Simulation summary

SrCo2F6 (P-31m) | r2SCAN+U | elastic tensor component C11 114 GPa | elastic tensor component C12 66.9 GPa | elastic tensor component C13 61.7 GPa | elastic tensor component C33 82.8 GPa | elastic tensor component C44 39.5 GPa | elastic tensor component C15 11.1 GPa